Calculated properties

r2SCAN run on diamond cubic silicon (space group Fd3̄m), substitutional Au complexed with the H interstitial (Au(Si)–Hᵢ), charge +1, C1 symmetry, atom: the defect's H, with 1 Si and 1 Au as neighbours (remark: a nearby empty level may soften the modes too much) finished: on-site force constant along the stiffest axis (all other atoms fixed) = 8.43 eV/Å², on-site force constant along the intermediate principal axis (all other atoms fixed) = 4.79 eV/Å², smallest eigenvalue of the on-site force-constant matrix with all other atoms held fixed = 0.58 eV/Å²
rev-vdW-DF2//r2SCAN+rVV10 run on bare tetragonal W2N(001), of the β-Mo2N type, reaction SiMe3(NMe2) → SiMe3* + NMe2* (SiMe3(NMe2) = (dimethylamino)trimethylsilane), 1.46 nm² cell (remark: r2SCAN+rVV10 missed its lab check on barriers; a lower path may exist; a structure isn't fully relaxed; its electronic state is in doubt; the slab has a lower form) finished: activation barrier relative to the adsorbed state = 0.87 eV, apparent activation energy relative to the separated reactants = -0.56 eV
HSE06-D3//r2SCAN+rVV10 run on EtOH adsorbed on amorphous HfO2 with 6.7 F per nm², coverage 0.84 per nm², intact (remark: not checked against measurements; one small patch, and a learned potential made the glass; the surface is metastable, as it has a lower form; a bond of the surface opens) finished: adsorption energy (negative if bound) = -1.57 eV
ωB97X-D3(BJ) run on gaseous BH2F⁺, doublet, cation of: fluoroborane finished: harmonic vibrational frequency of mode 1 of 6 (ascending order) = 439 cm⁻¹, harmonic vibrational frequency of mode 2 of 6 (ascending order) = 684 cm⁻¹, harmonic vibrational frequency of mode 3 of 6 (ascending order) = 874 cm⁻¹, harmonic vibrational frequency of mode 4 of 6 (ascending order) = 1546 cm⁻¹, harmonic vibrational frequency of mode 5 of 6 (ascending order) = 1675 cm⁻¹, harmonic vibrational frequency of mode 6 of 6 (ascending order) = 2213 cm⁻¹
r2SCAN+rVV10//rev-vdW-DF2 run on Rh(CH₂CHCH₂)* dissociation to Rh(CH₂CHCH)* + H* on Si-terminated RhSi(011), a MnP-type structure indexed with b < a < c (remark: this method puts whole depositions too far uphill) finished: reaction energy at infinite separation of the adsorbed species = 0.60 eV
r2SCAN with semicore states run on amorphous InGaZnO₄ cooled from the melt at 270 K/ps, Ga atom (bonded to 4 O at 1.81 to 1.90 Å), defect-free, quenched sample 1 (remark: such values missed their lab check; a learned potential made the glass) finished: ⁷¹Ga quadrupole coupling C_Q (eQV_zz/h) = 20.0 MHz
rev-vdW-DF2 run on WF₆ adsorbed on the Mo(110)(2×1)-O surface with O in threefold hollows at 1/2 ML, coverage 0.89 per nm², intact finished: closest bonding distance of adsorbate W to surface O = 2.00 Å
r2SCAN+rVV10 run on one Ne atom on free-standing pristine monolayer 1T-HfS2, in its physisorption well finished: distance from the midplane of the sheet = 4.21 Å, Ne Bader charge = -0.01 e, smallest separation between the guest neon and any sulfur atom of the host sheet = 3.48 Å, smallest separation between the guest neon and any hafnium atom of the host sheet = 4.21 Å, largest shift in position of a sheet atom = 0.00 Å, M_tot (spin) = 0.00 Bohr magnetons
r2SCAN run on a-In–Ga–Zn–O with cation ratio In:Ga:Zn = 3:1:1, In atom (bonded to 6 O; to 5 O without the defect; 3.37 Å from the defect) at an O vacancy (charge 0; the missing O was bonded to 3 In and 1 Ga; nearest metals Ga at 1.6 Å, In at 1.8 Å, In at 2.4 Å, In at 2.7 Å and In at 3.4 Å) (remark: such values missed their lab check, which had only other elements; a learned potential made the glass) finished: ¹¹⁵In quadrupolar coupling constant C_Q = 202 MHz, η (EFG) = 0.63
HSE06 run on H_i point defect near the interface of a-Al₂O₃ on a-In₃GaZn₂O₈, 0.2 Å into the amorphous Al2O3 from interface 2, bonded to 1 O at charge +1, bonded to 1 Ga at charge -1 (remark: one site in one model; one charge is only metastable; this method missed its lab check; includes rebonding) finished: total mass-weighted displacement, +1/-1 = 13.9 amu^½ Å
r2SCAN ΔSCF on r2SCAN+rVV10 geometries run on α-cristobalite SiO2(101) with 4.9 single silanols per nm², C atom (in C10H25HfN2O; bonded to O and 3 C) of the adsorbed product of the step O-Hf(NEtMe)3* + tBuOH → O-Hf(NEtMe)2(OtBu)* + HNEtMe (earlier: Hf(NEtMe)4 binds at O-H and loses NEtMe as HNEtMe), coverage 0.61 per nm² (remark: not checked against measurements; the product may have lower forms) finished: core-level C 1s binding-energy shift (relative to C bonded to O and 3 C in gaseous tBuOH) = -0.43 eV, initial-state part of the C 1s shift (relative to C bonded to O and 3 C in gaseous tBuOH) = 0.52 eV, final-state (screening) part of the C 1s shift (relative to C bonded to O and 3 C in gaseous tBuOH) = -0.95 eV
DD-r2SCAN run on bixbyite indium sesquioxide, Ni-for-In substitution (Ni(In)), in its lowest form at each charge (remark: not checked against measurements) finished: Ω_rel for q = +1 with EF at the valence-band maximum = -12.5 Å³, relaxation volume in charge state +1 with the Fermi level at the conduction band minimum = -6.8 Å³, linear strain dependence of the formation energy under in-plane biaxial tension on (001), defect charge +1, Fermi level pinned at the valence band edge = 144 meV/%, strain derivative of the defect formation energy for uniaxial stress along [110] (tensile strain positive), charge state +1, EF at the VBM, minimum over defect orientations = 32 meV/%, maximum strain derivative of the defect formation energy over orientations, uniaxial tension along [110], charge state +1, Fermi level at the VBM = 68 meV/%
RPBE run on Rh monomer on Ti(0001), unreacted with the surface (remark: the same calculation in r2SCAN+rVV10 missed its lab check; the slab's magnetism may be an artefact) finished: energy required to remove the adatom from the surface to vacuum as a free atom = 6.16 eV
r2SCAN+rVV10 run on Nb in place of Zr at the 180° domain wall on (010) in polar orthorhombic (Pca21) ZrO2, with the tetragonal pattern reversed and the polar layers in register, which is locally Pbca, charge +1, defect at (0, 0, 0) of the non-polar parent's cell, one defect per 54 Å² of wall finished: d_min(Nb) at the lowest-energy domain-wall site = 1.90 Å, q_Bader(Nb) at the most stable domain-wall site = 2.89 e, distance from Nb to its nearest bonded neighbour in the preferred domain = 1.90 Å, Bader charge on Nb in the energetically favoured domain = 2.89 e
r2SCAN run on metallic rhodium (Rh) (space group Fm3̄m), C interstitial (Cᵢ), most stable site, C next to 6 Rh, C taken from CH4 with release of H2 (remark: this method missed its lab check on heats of solution) finished: solution energy E_sol excluding zero-point energy = 2.33 eV, ZPE-corrected solution energy = 1.76 eV
r2SCAN on HSE06 geometries run on beta-silicon nitride, Fe-for-Si substitution (Fe(Si)), charge -1, spin 5/2, about Cs symmetry, nucleus: N with 2 Si at 1.68 Å and 1 Fe at 1.89 Å, 1.89 Å from the atom with the most spin, mean of 2 alike (remark: in a test radical the isotropic part was over 25% off the all-electron value) finished: isotropic part of the nitrogen-14 hyperfine tensor = 4.76 MHz, ¹⁴N dipolar HFCC A_dip (A∥ = A_iso + 2A_dip) = -0.84 MHz